Calculated properties

optB88-vdW//r²SCAN+rVV10 gives the reaction O-H* + AlCl3 → O-AlCl2* + HCl on methylated amorphous SiO2 as a model for SiOCH, with 2.8 Si–CH3 nm⁻² and 1.4 OH nm⁻² (1.45 nm² periodic slab model) (remark: r2SCAN+rVV10 missed its lab check on barriers; a lower path may exist; one patch of a glass that a learned potential made; the slab may have a lower form) an activation energy from the adsorbed state of 0.69 eV and an E_TS relative to the separated reactants of -0.73 eV. r²SCAN+rVV10 predicts that the reaction Si-H* + BCl3 → Si-Cl* + BHCl2 on H-terminated Si(100)-(2×1), one H per surface dimer atom (1.18 nm² periodic slab model) (remark: this method missed its lab check on barriers) has an activation energy from the adsorbed state of 0.61 eV and an E_TS relative to the separated reactants of 0.35 eV.